Computed values

At the DFT-r2SCAN level, the (0 0 1) surface plane of SrCoAl4 [#51] shows a DFT-r2SCAN adsorption energy of atomic hydrogen of -0.81 eV.